Calculated properties

- chalcopyrite AgGaS2 in I-42d, Pt substituting for Ag, 12.5% Pt: AM05 (remark: doubtful: the moment doesn't fit the electron count, so bands are partly filled on this k-mesh) calculated occupied-unoccupied gap 0.000 eV
- Hg10SSeTe8 in P1, No. 1, substitutional bismuth impurity at the tellurium site (site 7 of 8), 1/16 substitution: DFT (r2SCAN) (remark: doubtful: the moment doesn't fit the electron count, so bands are partly filled on this k-mesh) calculated occupied-unoccupied gap 0.000 eV